Relaxed structures from a DFT study of the reaction O-H* + TiCp(NMe2)3 → O-Ti(C5H5)(NMe2)2* + HNMe2 (first ligand exchange) on hydroxylated α-Al2O3(0001), with 15.3 bridging OH per nm²

They can include metastable forms, forms that only their symmetry keeps from distorting, and reference structures, such as a clean host or a free molecule. Many lattices were held, and may come from another functional. Learned potentials proposed many of the starting structures, and made any amorphous part.

A free molecule (11 C, 23 H, 3 N and 1 Ti atoms), relaxed in r2SCAN+rVV10:
38
pbc="F F F"
Ti 0.236 0.173 0.179
C 2.069 0.146 1.761
C 1.111 1.077 2.233
C 1.063 2.154 1.322
C 1.971 1.881 0.277
C 2.6 0.64 0.554
H 2.325 -0.79 2.237
H 0.518 0.968 3.131
H 0.416 3.017 1.389
H 2.147 2.515 -0.581
H 3.334 0.146 -0.066
C -0.101 -1.309 -2.298
N 0.68 -0.266 -1.65
C 1.685 0.213 -2.572
H -0.565 -0.932 -3.224
H -0.892 -1.673 -1.642
H 0.536 -2.162 -2.586
H 2.313 0.981 -2.125
H 1.221 0.642 -3.475
H 2.338 -0.608 -2.914
C 0.544 -2.635 0.966
N -0.381 -1.531 0.839
C -1.691 -1.884 1.331
H 1.509 -2.393 0.511
H 0.155 -3.531 0.456
H 0.723 -2.915 2.019
H -2.088 -2.766 0.802
H -2.389 -1.059 1.189
H -1.672 -2.143 2.404
C -2.139 1.672 1.131
N -1.447 1.084 0.007
C -2.133 1.382 -1.231
H -1.656 1.415 2.076
H -3.179 1.312 1.186
H -2.186 2.772 1.057
H -2.218 2.47 -1.39
H -1.6 0.955 -2.08
H -3.159 0.98 -1.223

A slab (49 Al, 11 C, 44 H, 3 N, 84 O and 1 Ti atoms), relaxed in r2SCAN+rVV10 with the first 35 atoms held:
192
Lattice="12.5758 0 0 -6.2879 10.891 0 0 0 27.5" pbc="T T F"
Al 0.001 0 6
Al 8.085 1.556 6
Al 3.594 3.112 6
Al -0.897 4.668 6
Al 7.187 6.224 6
Al 2.696 7.78 6
Al -1.796 9.335 6
O 11.002 0.59 6.137
O 1.299 1.069 6.137
O 3.871 1.453 6.137
O 6.511 2.146 6.137
O 9.383 2.625 6.137
O -0.621 3.009 6.137
O 2.019 3.702 6.137
O 4.892 4.181 6.137
O 7.464 4.565 6.137
O -2.472 5.258 6.137
O 0.401 5.737 6.137
O 2.972 6.121 6.137
O 5.612 6.814 6.137
O -4.091 7.293 6.137
O -1.519 7.677 6.137
O 1.121 8.369 6.137
O 3.994 8.848 6.137
O 6.565 9.233 6.137
O -3.37 9.925 6.137
O -0.498 10.404 6.137
O 2.074 10.789 6.137
Al 5.391 1.038 7.002
Al 0.899 2.594 7.002
Al 8.984 4.149 7.002
Al 4.492 5.705 7.002
Al 0.001 7.261 7.002
Al -4.491 8.817 7.002
Al 3.594 10.373 7.002
Al 2.695 0.519 7.279
Al 10.78 2.075 7.279
Al 6.289 3.631 7.279
Al 1.798 5.187 7.279
Al -2.694 6.742 7.279
Al 5.39 8.298 7.279
Al 0.899 9.855 7.279
O 4.276 0.066 8.278
O 6.788 0.559 8.277
O 9.598 0.931 8.278
O -0.216 1.623 8.28
O 2.296 2.115 8.276
O 5.108 2.488 8.277
O 7.869 3.179 8.279
O 10.381 3.671 8.277
O 0.616 4.044 8.278
O 3.378 4.733 8.278
O 5.89 5.226 8.276
O 8.7 5.6 8.277
O -1.114 6.29 8.279
O 1.397 6.783 8.276
O 4.209 7.155 8.276
O 6.971 7.846 8.279
O -3.094 8.338 8.276
O -0.282 8.711 8.277
O 2.478 9.401 8.279
O 4.991 9.895 8.277
O -4.775 10.267 8.277
Al 8.087 1.555 9.15
Al 3.595 3.11 9.149
Al 7.187 6.222 9.149
Al 2.696 7.777 9.149
Al -1.795 9.334 9.146
Al 0.001 -0.001 9.151
Al -0.896 4.667 9.151
Al 5.389 1.038 9.606
Al 0.897 2.595 9.608
Al 8.982 4.15 9.607
Al 4.488 5.706 9.607
Al -0.001 7.261 9.607
Al -4.495 8.818 9.606
Al 3.59 10.373 9.608
O 8.36 0.12 10.463
O 11.186 0.478 10.466
O 1.11 0.964 10.462
O 3.871 1.678 10.457
O 6.697 2.033 10.464
O 9.197 2.518 10.461
O -0.62 3.234 10.463
O 2.204 3.588 10.466
O 4.707 4.076 10.461
O 7.464 4.789 10.461
O -2.286 5.146 10.464
O 0.214 5.632 10.463
O 2.964 6.342 10.452
O 5.8 6.7 10.461
O 8.298 7.188 10.462
O -1.522 7.901 10.459
O 1.302 8.257 10.469
O 3.804 8.742 10.459
O 6.562 9.457 10.461
O -3.187 9.814 10.46
O -0.685 10.299 10.46
Al 2.696 0.518 11.378
Al 10.781 2.075 11.385
Al 6.291 3.629 11.381
Al 1.797 5.182 11.394
Al -2.695 6.74 11.38
Al 5.389 8.296 11.383
Al 0.898 9.852 11.388
Al 12.553 0.021 11.721
Al 8.064 1.574 11.717
Al 3.574 3.133 11.715
Al -0.911 4.686 11.719
Al 7.165 6.245 11.716
Al 2.674 7.791 11.713
Al -1.821 9.355 11.71
O 4.219 7.309 12.534
O 6.938 0.442 12.604
H 4.826 0.598 12.64
O 9.605 1.101 12.566
O -0.423 1.545 12.626
O 2.458 1.991 12.604
H 0.326 2.168 12.646
O 5.116 2.657 12.563
O 7.665 3.097 12.623
O -2.051 3.561 12.596
H 8.424 3.708 12.64
O 0.624 4.227 12.582
O 3.175 4.652 12.62
O 6.052 5.107 12.614
H 3.92 5.278 12.644
O 8.708 5.772 12.567
O -1.314 6.218 12.617
O 1.554 6.667 12.609
H -0.557 6.832 12.593
O 6.762 7.765 12.625
O -2.945 8.224 12.601
H 7.515 8.384 12.646
O -0.284 8.888 12.569
O 2.281 9.318 12.626
O 5.136 9.778 12.602
H 3.038 9.932 12.636
O -4.768 10.436 12.563
O -2.219 10.876 12.619
H 7.316 0.167 13.444
H 2.89 1.685 13.407
H -1.668 3.295 13.436
H 6.488 4.802 13.416
H 1.924 6.371 13.45
H -2.553 7.961 13.438
H 5.514 9.482 13.435
H 9.771 1.372 13.47
H 5.274 2.936 13.466
H 0.8 4.528 13.484
H 8.861 6.063 13.467
H 4.367 7.502 13.46
H -0.181 9.177 13.478
H -4.601 10.703 13.468
H 1.518 8.621 14.647
H -0.551 6.935 14.678
H 1.659 2.784 14.864
H -0.42 3.292 14.955
H 5.124 7.815 15.08
H 3.572 8.676 15.236
H 5.083 5.395 15.266
H -1.026 4.915 15.351
H 2.968 3.786 15.468
C 1.009 8.266 15.538
C -0.088 7.376 15.552
C 1.947 3.463 15.679
C -0.339 4.128 15.668
N 1.034 4.601 15.725
C 4.24 7.964 15.725
N 3.589 6.699 16.009
C 4.616 5.685 16.221
Ti 1.775 6.224 16.539
H 1.942 2.891 16.623
H -0.69 3.734 16.638
H 4.631 8.434 16.645
H 4.205 4.795 16.7
H 5.412 6.07 16.878
C -0.406 7.094 16.903
C 1.362 8.541 16.886
H 2.18 9.165 17.217
H -1.172 6.414 17.251
C 0.486 7.82 17.727
H 0.661 4.059 18.295
N 2.211 5.473 18.274
H 3.763 6.834 18.651
H 0.512 7.8 18.808
C 1.297 4.612 18.988
C 3.081 6.174 19.192
H 1.844 3.882 19.606
H 0.641 5.18 19.674
H 3.683 5.465 19.782
H 2.515 6.789 19.915

A slab (49 Al, 11 C, 44 H, 3 N, 84 O and 1 Ti atoms), relaxed in r2SCAN+rVV10 with the first 35 atoms held:
192
Lattice="12.5758 0 0 -6.2879 10.891 0 0 0 27.5" pbc="T T F"
Al 0.001 0 6
Al 8.085 1.556 6
Al 3.594 3.112 6
Al -0.897 4.668 6
Al 7.187 6.224 6
Al 2.696 7.78 6
Al -1.796 9.335 6
O 11.002 0.59 6.137
O 1.299 1.069 6.137
O 3.871 1.453 6.137
O 6.511 2.146 6.137
O 9.383 2.625 6.137
O -0.621 3.009 6.137
O 2.019 3.702 6.137
O 4.892 4.181 6.137
O 7.464 4.565 6.137
O -2.472 5.258 6.137
O 0.401 5.737 6.137
O 2.972 6.121 6.137
O 5.612 6.814 6.137
O -4.091 7.293 6.137
O -1.519 7.677 6.137
O 1.121 8.369 6.137
O 3.994 8.848 6.137
O 6.565 9.233 6.137
O -3.37 9.925 6.137
O -0.498 10.404 6.137
O 2.074 10.789 6.137
Al 5.391 1.038 7.002
Al 0.899 2.594 7.002
Al 8.984 4.149 7.002
Al 4.492 5.705 7.002
Al 0.001 7.261 7.002
Al -4.491 8.817 7.002
Al 3.594 10.373 7.002
Al 2.695 0.521 7.279
Al 10.781 2.076 7.279
Al 6.288 3.631 7.279
Al 1.798 5.186 7.281
Al -2.695 6.741 7.278
Al 5.39 8.299 7.278
Al 0.9 9.854 7.278
O 4.278 0.064 8.28
O 6.788 0.556 8.279
O 9.6 0.932 8.277
O -0.215 1.627 8.281
O 2.297 2.116 8.277
O 5.108 2.485 8.277
O 7.869 3.176 8.279
O 10.381 3.67 8.279
O 0.614 4.047 8.281
O 3.377 4.733 8.278
O 5.888 5.225 8.273
O 8.699 5.598 8.277
O -1.115 6.29 8.281
O 1.395 6.783 8.276
O 4.208 7.155 8.274
O 6.97 7.848 8.277
O -3.093 8.336 8.277
O -0.285 8.71 8.278
O 2.481 9.402 8.277
O 4.994 9.898 8.277
O -4.772 10.268 8.277
Al 8.088 1.554 9.149
Al 7.183 6.221 9.147
Al 2.697 7.776 9.147
Al -1.797 9.331 9.144
Al 0.006 0.005 9.152
Al 3.595 3.111 9.153
Al -0.899 4.667 9.156
Al 5.388 1.035 9.607
Al 0.9 2.603 9.614
Al 8.977 4.147 9.607
Al 4.485 5.703 9.609
Al 0 7.259 9.604
Al -4.496 8.82 9.603
Al 3.601 10.375 9.604
O 8.367 0.122 10.457
O 11.19 0.484 10.468
O 1.114 0.967 10.463
O 3.872 1.674 10.458
O 6.696 2.026 10.467
O 9.195 2.518 10.464
O -0.617 3.241 10.472
O 2.2 3.595 10.473
O 4.709 4.071 10.456
O 7.456 4.785 10.458
O -2.292 5.143 10.462
O 0.205 5.643 10.479
O 2.969 6.344 10.453
O 5.799 6.701 10.455
O 8.287 7.185 10.453
O -1.524 7.891 10.471
O 1.306 8.263 10.458
O 3.817 8.744 10.453
O 6.569 9.463 10.459
O -3.182 9.813 10.457
O -0.678 10.287 10.47
Al 2.701 0.518 11.382
Al 10.781 2.081 11.388
Al 6.285 3.623 11.383
Al 1.795 5.202 11.43
Al -2.733 6.725 11.369
Al 5.406 8.305 11.384
Al 0.92 9.849 11.364
Al -0.018 0.029 11.722
Al 8.061 1.57 11.717
Al 3.57 3.142 11.717
Al -0.911 4.697 11.728
Al 7.14 6.238 11.715
Al 2.725 7.786 11.707
Al -1.819 9.345 11.703
O 4.256 7.313 12.524
O 6.939 0.414 12.599
H 4.83 0.593 12.644
O 9.603 1.102 12.568
O -0.422 1.552 12.628
O 2.461 1.988 12.601
O 5.111 2.648 12.564
O 7.656 3.088 12.625
O -2.053 3.566 12.598
H 8.413 3.701 12.642
O 0.614 4.271 12.615
O 3.168 4.652 12.612
O 6.036 5.099 12.613
O 8.676 5.759 12.556
O -1.395 6.203 12.642
O 1.626 6.69 12.635
H -0.799 6.962 12.644
O 6.774 7.77 12.617
O -2.966 8.227 12.579
H 7.537 8.375 12.628
O -0.273 8.819 12.592
O 2.289 9.315 12.603
O 5.144 9.785 12.601
H 3.038 9.939 12.631
O -4.763 10.44 12.563
O -2.204 10.858 12.624
H 0.327 2.174 12.657
H 3.892 5.294 12.69
H 0.82 7.213 12.71
H 7.334 0.147 13.434
H 2.879 1.705 13.419
H -1.667 3.304 13.44
H 6.465 4.804 13.422
H 5.514 9.481 13.434
H 9.77 1.371 13.472
H 5.267 2.936 13.465
H 0.828 4.63 13.488
H 8.862 6.004 13.462
H 4.366 7.467 13.462
H -2.671 7.993 13.462
H -0.181 9.177 13.481
H -4.601 10.704 13.469
H -0.493 6.859 14.745
H 1.642 8.479 14.662
H 1.656 2.737 14.871
H -0.428 3.283 14.936
H 5.222 7.485 15.102
H 3.717 8.424 15.297
H 2.968 3.738 15.473
H -1.032 4.852 15.519
H 5.198 5.136 15.548
C -0.008 7.314 15.599
C 1.12 8.164 15.56
C 1.958 3.392 15.7
C -0.333 4.04 15.731
N 1.034 4.514 15.804
C 4.378 7.702 15.781
N 3.683 6.487 16.15
C 4.672 5.466 16.46
H 1.986 2.792 16.626
Ti 1.822 6.113 16.594
H -0.659 3.545 16.663
H 4.831 8.193 16.661
H 4.213 4.599 16.935
C 1.488 8.454 16.899
C -0.331 7.074 16.956
H 5.436 5.857 17.152
H 2.331 9.056 17.212
H -1.118 6.429 17.323
C 0.592 7.783 17.759
H 0.645 3.916 18.32
N 2.174 5.351 18.345
H 3.702 6.723 18.777
H 0.623 7.785 18.84
C 1.25 4.48 19.031
C 3.021 6.042 19.292
H 1.787 3.76 19.67
H 0.565 5.04 19.695
H 3.624 5.327 19.875
H 2.436 6.632 20.02

A slab (49 Al, 11 C, 44 H, 3 N, 84 O and 1 Ti atoms), relaxed in r2SCAN+rVV10 with the first 35 atoms held:
192
Lattice="12.5758 0 0 -6.2879 10.891 0 0 0 27.5" pbc="T T F"
Al 0.001 0 6
Al 8.085 1.556 6
Al 3.594 3.112 6
Al -0.897 4.668 6
Al 7.187 6.224 6
Al 2.696 7.78 6
Al -1.796 9.335 6
O 11.002 0.59 6.137
O 1.299 1.069 6.137
O 3.871 1.453 6.137
O 6.511 2.146 6.137
O 9.383 2.625 6.137
O -0.621 3.009 6.137
O 2.019 3.702 6.137
O 4.892 4.181 6.137
O 7.464 4.565 6.137
O -2.472 5.258 6.137
O 0.401 5.737 6.137
O 2.972 6.121 6.137
O 5.612 6.814 6.137
O -4.091 7.293 6.137
O -1.519 7.677 6.137
O 1.121 8.369 6.137
O 3.994 8.848 6.137
O 6.565 9.233 6.137
O -3.37 9.925 6.137
O -0.498 10.404 6.137
O 2.074 10.789 6.137
Al 5.391 1.038 7.002
Al 0.899 2.594 7.002
Al 8.984 4.149 7.002
Al 4.492 5.705 7.002
Al 0.001 7.261 7.002
Al -4.491 8.817 7.002
Al 3.594 10.373 7.002
Al 2.695 0.516 7.273
Al 10.779 2.077 7.278
Al 6.293 3.631 7.278
Al 1.796 5.19 7.279
Al -2.694 6.743 7.278
Al 5.388 8.297 7.285
Al 0.901 9.855 7.281
O 4.28 0.067 8.273
O 6.794 0.562 8.277
O 9.602 0.933 8.277
O -0.215 1.617 8.277
O 2.3 2.102 8.261
O 5.116 2.484 8.271
O 7.875 3.182 8.278
O 10.387 3.674 8.278
O 0.62 4.04 8.273
O 3.374 4.734 8.291
O 5.888 5.226 8.273
O 8.702 5.602 8.276
O -1.116 6.295 8.267
O 1.406 6.797 8.282
O 4.197 7.146 8.3
O 6.966 7.844 8.276
O -3.097 8.34 8.271
O -0.278 8.715 8.284
O 2.47 9.403 8.293
O 4.985 9.891 8.278
O -4.779 10.265 8.273
Al 3.606 3.089 9.131
Al 7.185 6.221 9.147
Al -1.801 9.338 9.144
Al 8.097 1.562 9.152
Al -0.893 4.675 9.156
Al 2.691 7.791 9.194
Al 6.283 10.88 9.151
Al 5.409 1.032 9.606
Al 0.884 2.566 9.582
Al 8.998 4.161 9.61
Al 4.484 5.706 9.614
Al -0.009 7.28 9.597
Al -4.501 8.822 9.605
Al 3.592 10.372 9.619
O 2.227 3.518 10.417
O 4.719 4.065 10.447
O 0.228 5.658 10.405
O -1.534 7.912 10.447
O -3.187 9.823 10.447
O 8.366 0.13 10.468
O 11.19 0.494 10.467
O 1.114 0.955 10.452
O 3.891 1.667 10.454
O 6.714 2.039 10.459
O 9.213 2.533 10.466
O -0.59 3.249 10.462
O 7.47 4.796 10.454
O -2.27 5.155 10.467
O 2.917 6.327 10.524
O 5.789 6.698 10.465
O 8.287 7.192 10.454
O 1.289 8.225 10.543
O 3.788 8.734 10.465
O 6.554 9.457 10.456
O -0.676 10.3 10.46
Al 1.803 5.04 11.247
Al 2.698 0.521 11.37
Al 10.809 2.117 11.39
Al 6.311 3.633 11.368
Al -2.71 6.748 11.367
Al 5.369 8.303 11.392
Al 0.905 9.865 11.403
Al 12.553 0.029 11.717
Al 8.086 1.583 11.722
Al 3.616 3.117 11.707
Al 7.156 6.255 11.715
Al -1.824 9.366 11.704
Al -0.84 4.754 11.752
Al 2.632 7.753 11.839
O 3.205 4.666 12.546
H 3.944 5.299 12.543
O 4.235 7.33 12.533
O -4.763 10.45 12.547
O 6.943 0.461 12.6
H 4.824 0.605 12.635
O 9.634 1.146 12.575
O -0.387 1.569 12.622
O 2.448 2.024 12.587
H 0.397 2.148 12.63
O 5.144 2.645 12.555
O 7.679 3.11 12.621
O -1.972 3.603 12.617
H 8.428 3.734 12.64
O 0.708 4.575 12.578
O 6.051 5.103 12.6
O 8.699 5.776 12.559
O -1.347 6.294 12.6
H -0.677 7 12.598
O 6.762 7.777 12.623
O -2.976 8.254 12.58
H 7.523 8.385 12.629
O -0.287 8.895 12.561
O 2.304 9.364 12.612
O 5.127 9.802 12.582
H 3.076 9.958 12.59
O -2.225 10.888 12.611
H 1.164 6.052 13.087
O 1.709 6.875 13.289
H 2.824 1.717 13.417
H -1.555 3.314 13.434
H 6.476 4.794 13.406
H -2.625 8.005 13.44
H 5.455 9.503 13.433
H 7.257 0.192 13.468
H 9.773 1.425 13.481
H 5.35 2.86 13.464
H 8.881 6.046 13.459
H 4.259 7.452 13.494
H -0.194 9.112 13.495
H -4.568 10.636 13.465
H 1.41 4.532 14.005
H 1.561 9.022 14.486
H -0.548 7.302 14.679
H 5.733 6.607 14.828
H -0.093 3.221 14.897
H 3.372 3.766 14.96
N 1.462 4.624 15.066
H 3.746 9.516 15.124
H -0.637 4.897 15.155
H 4.489 5.422 15.222
H 5.399 8.858 15.246
C 0.112 4.154 15.439
Ti 2.067 6.771 15.362
N 3.866 7.429 15.351
C 1.026 8.76 15.402
H 2.099 2.644 15.465
C 4.888 6.402 15.502
C -0.126 7.895 15.485
C 2.466 3.674 15.563
C 4.366 8.765 15.618
H 0.045 3.948 16.506
H 5.268 6.336 16.533
H 2.696 3.866 16.615
C 1.12 9.44 16.645
C -0.706 8.095 16.747
H 4.399 8.996 16.693
H 1.903 10.137 16.918
H -1.577 7.574 17.128
N 2.071 6.441 17.282
H 0.114 5.664 17.429
C 0.053 9.047 17.453
H 3.929 7.336 17.747
C 0.99 5.846 18.043
C 3.06 6.907 18.234
H 1.303 4.901 18.52
H -0.129 9.373 18.47
H 0.675 6.526 18.85
H 3.401 6.085 18.886
H 2.624 7.677 18.891

A slab (49 Al, 11 C, 44 H, 3 N, 84 O and 1 Ti atoms), relaxed in r2SCAN+rVV10 with the first 35 atoms held:
192
Lattice="12.5758 0 0 -6.2879 10.891 0 0 0 27.5" pbc="T T F"
Al 0.001 0 6
Al 8.085 1.556 6
Al 3.594 3.112 6
Al -0.897 4.668 6
Al 7.187 6.224 6
Al 2.696 7.78 6
Al -1.796 9.335 6
O 11.002 0.59 6.137
O 1.299 1.069 6.137
O 3.871 1.453 6.137
O 6.511 2.146 6.137
O 9.383 2.625 6.137
O -0.621 3.009 6.137
O 2.019 3.702 6.137
O 4.892 4.181 6.137
O 7.464 4.565 6.137
O -2.472 5.258 6.137
O 0.401 5.737 6.137
O 2.972 6.121 6.137
O 5.612 6.814 6.137
O -4.091 7.293 6.137
O -1.519 7.677 6.137
O 1.121 8.369 6.137
O 3.994 8.848 6.137
O 6.565 9.233 6.137
O -3.37 9.925 6.137
O -0.498 10.404 6.137
O 2.074 10.789 6.137
Al 5.391 1.038 7.002
Al 0.899 2.594 7.002
Al 8.984 4.149 7.002
Al 4.492 5.705 7.002
Al 0.001 7.261 7.002
Al -4.491 8.817 7.002
Al 3.594 10.373 7.002
Al 2.695 0.519 7.278
Al 10.78 2.075 7.279
Al 6.289 3.631 7.279
Al 1.797 5.187 7.279
Al -2.694 6.742 7.279
Al 5.39 8.298 7.279
Al 0.899 9.854 7.279
O 4.276 0.067 8.278
O 6.788 0.559 8.276
O 9.598 0.932 8.278
O -0.216 1.622 8.28
O 2.296 2.115 8.276
O 5.107 2.487 8.276
O 7.87 3.178 8.279
O 10.381 3.671 8.277
O 0.616 4.044 8.278
O 3.377 4.734 8.279
O 5.889 5.227 8.277
O 8.701 5.599 8.278
O -1.113 6.29 8.279
O 1.398 6.783 8.277
O 4.209 7.155 8.278
O 6.97 7.845 8.279
O -3.094 8.338 8.276
O -0.282 8.711 8.277
O 2.478 9.402 8.28
O 4.99 9.894 8.277
O -4.775 10.267 8.277
Al 8.086 1.555 9.149
Al 3.594 3.11 9.148
Al -0.896 4.667 9.149
Al -1.796 9.334 9.147
Al 7.187 6.222 9.15
Al 2.696 7.778 9.152
Al -6.287 10.889 9.151
Al 5.388 1.038 9.606
Al 0.896 2.594 9.608
Al 8.981 4.15 9.607
Al 4.488 5.706 9.607
Al -0.002 7.262 9.607
Al -4.495 8.817 9.607
Al 3.59 10.372 9.608
O 8.358 0.123 10.461
O 11.186 0.477 10.466
O 1.111 0.964 10.464
O 3.869 1.677 10.458
O 6.697 2.036 10.46
O 9.198 2.52 10.463
O -0.622 3.234 10.461
O 2.203 3.589 10.464
O 4.707 4.073 10.458
O 7.463 4.79 10.459
O -2.286 5.145 10.464
O 0.215 5.634 10.465
O 2.969 6.346 10.46
O 5.795 6.7 10.468
O 8.297 7.187 10.462
O -1.524 7.899 10.457
O 1.302 8.256 10.47
O 3.805 8.741 10.462
O 6.564 9.456 10.459
O -3.188 9.814 10.461
O -0.687 10.298 10.459
Al 2.696 0.519 11.383
Al 10.782 2.073 11.384
Al 6.291 3.63 11.38
Al 1.798 5.188 11.389
Al -2.694 6.74 11.382
Al 5.389 8.294 11.389
Al 0.894 9.853 11.387
Al 12.556 0.017 11.718
Al 8.064 1.577 11.714
Al 3.575 3.131 11.711
Al -0.919 4.687 11.715
Al 7.166 6.244 11.718
Al 2.674 7.798 11.72
Al -1.824 9.354 11.711
O 6.923 0.452 12.591
H 4.826 0.597 12.634
O 9.603 1.099 12.566
O -0.424 1.538 12.627
O 2.453 2.002 12.611
O 5.115 2.657 12.56
O 7.662 3.095 12.624
O -2.04 3.553 12.608
H 8.416 3.712 12.646
O 0.62 4.217 12.568
O 3.181 4.658 12.603
O 6.044 5.108 12.603
H 3.924 5.287 12.618
O 8.71 5.762 12.559
O -1.317 6.211 12.623
O 1.568 6.664 12.629
H -0.571 6.838 12.624
O 4.212 7.331 12.576
O 6.767 7.764 12.626
O -2.945 8.22 12.602
H 7.522 8.379 12.644
O -0.287 8.883 12.564
O 2.277 9.333 12.612
O 5.144 9.772 12.596
H 3.032 9.949 12.624
O -4.766 10.437 12.564
O -2.22 10.877 12.618
H 0.331 2.153 12.654
H 2.867 1.7 13.425
H -1.631 3.262 13.428
H 6.445 4.823 13.429
H -2.553 7.947 13.436
H 5.53 9.457 13.418
H 7.258 0.203 13.456
H 9.769 1.373 13.469
H 5.291 2.906 13.468
H 0.768 4.518 13.466
H 8.886 6.018 13.465
H 2 6.402 13.453
H 4.328 7.591 13.494
H -0.191 9.145 13.482
H -4.599 10.694 13.471
H 1.398 9.265 14.622
H 2.224 4.119 14.789
H 4.381 4.828 14.76
H 0.244 6.899 14.824
H 3.057 10.343 15.107
H 4.811 10.432 15.053
C 1.022 8.844 15.548
C 2 4.655 15.724
H 0.951 4.958 15.729
C 4.263 5.359 15.714
H 4.952 6.206 15.705
C 0.458 7.554 15.658
C 3.958 10.178 15.698
H 6.119 8.568 15.807
N 2.883 5.794 15.879
N 4.045 8.813 16.187
H 10.261 0.013 16.53
H 2.132 3.929 16.546
H 4.57 4.679 16.528
Ti 2.653 7.533 16.697
C 5.409 8.582 16.651
C 1.162 9.371 16.86
C 0.276 7.269 17.029
H 1.586 10.331 17.12
H 5.492 7.637 17.189
H 5.734 9.386 17.332
H -0.103 6.346 17.449
C 0.702 8.397 17.771
H 3.001 5.001 18.361
N 3.326 7.068 18.449
H 0.702 8.483 18.849
H 3.659 9.087 18.923
C 3.185 5.786 19.096
C 3.598 8.111 19.413
H 4.095 5.523 19.66
H 2.351 5.777 19.821
H 4.555 7.933 19.93
H 2.818 8.169 20.193

A slab (49 Al, 11 C, 44 H, 3 N, 84 O and 1 Ti atoms), relaxed in r2SCAN+rVV10 with the first 35 atoms held:
192
Lattice="12.5758 0 0 -6.2879 10.891 0 0 0 27.5" pbc="T T F"
Al 0.001 0 6
Al 8.085 1.556 6
Al 3.594 3.112 6
Al -0.897 4.668 6
Al 7.187 6.224 6
Al 2.696 7.78 6
Al -1.796 9.335 6
O 11.002 0.59 6.137
O 1.299 1.069 6.137
O 3.871 1.453 6.137
O 6.511 2.146 6.137
O 9.383 2.625 6.137
O -0.621 3.009 6.137
O 2.019 3.702 6.137
O 4.892 4.181 6.137
O 7.464 4.565 6.137
O -2.472 5.258 6.137
O 0.401 5.737 6.137
O 2.972 6.121 6.137
O 5.612 6.814 6.137
O -4.091 7.293 6.137
O -1.519 7.677 6.137
O 1.121 8.369 6.137
O 3.994 8.848 6.137
O 6.565 9.233 6.137
O -3.37 9.925 6.137
O -0.498 10.404 6.137
O 2.074 10.789 6.137
Al 5.391 1.038 7.002
Al 0.899 2.594 7.002
Al 8.984 4.149 7.002
Al 4.492 5.705 7.002
Al 0.001 7.261 7.002
Al -4.491 8.817 7.002
Al 3.594 10.373 7.002
Al 2.695 0.519 7.278
Al 10.78 2.075 7.279
Al 6.289 3.631 7.279
Al 1.797 5.187 7.28
Al -2.694 6.742 7.28
Al 5.39 8.298 7.279
Al 0.899 9.854 7.278
O 4.275 0.067 8.277
O 6.788 0.559 8.275
O 9.599 0.931 8.277
O -0.216 1.623 8.279
O 2.296 2.115 8.276
O 5.107 2.488 8.276
O 7.87 3.179 8.279
O 10.382 3.671 8.278
O 0.616 4.044 8.279
O 3.377 4.734 8.28
O 5.889 5.226 8.276
O 8.701 5.6 8.278
O -1.113 6.29 8.28
O 1.397 6.782 8.277
O 4.208 7.155 8.278
O 6.97 7.845 8.28
O -3.094 8.338 8.276
O -0.282 8.711 8.276
O 2.479 9.401 8.279
O 4.991 9.894 8.276
O -4.775 10.267 8.277
Al 0 -0.001 9.148
Al 8.087 1.555 9.148
Al 3.594 3.111 9.149
Al -1.794 9.334 9.144
Al -0.896 4.667 9.154
Al 7.187 6.22 9.151
Al 2.695 7.777 9.15
Al 5.389 1.039 9.604
Al 0.896 2.597 9.609
Al 8.983 4.151 9.608
Al 4.485 5.706 9.609
Al -0.001 7.259 9.609
Al -4.495 8.815 9.606
Al 3.59 10.371 9.606
O 8.359 0.122 10.459
O 11.185 0.476 10.464
O 1.111 0.964 10.459
O 3.87 1.677 10.456
O 6.697 2.033 10.461
O 9.197 2.518 10.46
O -0.622 3.234 10.463
O 2.202 3.586 10.472
O 4.707 4.074 10.459
O 7.464 4.789 10.46
O -2.285 5.146 10.466
O 0.214 5.631 10.469
O 2.965 6.345 10.461
O 5.797 6.698 10.466
O 8.297 7.187 10.463
O -1.522 7.901 10.458
O 1.303 8.259 10.463
O 3.806 8.742 10.461
O 6.562 9.456 10.46
O -3.187 9.813 10.459
O -0.687 10.3 10.457
Al 2.694 0.519 11.37
Al 10.781 2.074 11.382
Al 6.291 3.629 11.38
Al 1.795 5.186 11.411
Al -2.692 6.739 11.383
Al 5.39 8.294 11.384
Al 0.896 9.852 11.379
Al 12.554 0.017 11.715
Al 8.064 1.575 11.714
Al 3.577 3.132 11.714
Al -0.912 4.688 11.725
Al 7.165 6.242 11.72
Al 2.672 7.794 11.716
Al -1.824 9.354 11.707
O 6.939 0.443 12.604
H 4.831 0.598 12.63
O 9.605 1.099 12.565
O -0.423 1.542 12.613
O 2.468 1.99 12.622
H 0.327 2.164 12.637
O 5.119 2.655 12.56
O 7.665 3.097 12.62
O -2.052 3.558 12.598
H 8.422 3.71 12.638
O 0.621 4.222 12.588
O 3.177 4.653 12.612
O 6.051 5.105 12.614
H 3.916 5.286 12.632
O 8.708 5.769 12.565
O -1.321 6.213 12.628
O 1.549 6.675 12.609
O 4.218 7.319 12.556
O 6.764 7.764 12.626
O -2.944 8.223 12.603
H 7.521 8.377 12.645
O -0.287 8.892 12.566
O 2.277 9.326 12.613
O 5.144 9.776 12.609
H 3.028 9.947 12.622
O -4.766 10.438 12.558
O -2.217 10.878 12.616
H -0.559 6.821 12.651
H 7.34 0.163 13.432
H 2.931 1.627 13.384
H -1.683 3.29 13.445
H 6.474 4.789 13.419
H -2.536 7.936 13.425
H 5.55 9.478 13.428
H 9.766 1.369 13.47
H 5.296 2.902 13.47
H 0.785 4.477 13.505
H 8.868 6.038 13.471
H 1.881 6.459 13.491
H 4.357 7.588 13.465
H -0.181 9.219 13.46
H -4.603 10.703 13.464
H 3.34 3.306 14.709
H 1.186 8.62 14.739
H -0.213 2.734 14.75
H 4.716 5.546 14.846
H 3.347 8.768 14.825
H -1.201 5.026 15.006
H 1.46 2.5 15.2
H 0.23 7.278 15.371
C 0.52 2.929 15.544
C 3.649 3.773 15.633
C 1.074 7.935 15.589
C 4.365 4.985 15.702
H 4.388 7.591 15.676
C 3.429 8.111 15.704
N 0.64 4.348 15.833
N 2.314 7.185 15.757
C -0.706 4.899 15.982
H 0.179 2.37 16.433
Ti 2.135 5.404 16.52
H -0.685 5.867 16.486
H 0.831 8.527 16.488
H -1.33 4.227 16.594
H 3.446 8.775 16.587
C 3.309 3.386 16.954
C 4.463 5.356 17.066
H 2.729 2.518 17.238
H 4.924 6.252 17.458
C 3.815 4.364 17.838
N 1.315 5.939 18.191
H 2.226 7.824 18.308
H 0.366 4.087 18.469
H 3.701 4.371 18.914
C 0.681 4.96 19.046
C 1.763 7.078 18.957
H -0.21 5.383 19.538
H 0.923 7.556 19.486
H 2.502 6.794 19.729
H 1.354 4.612 19.85
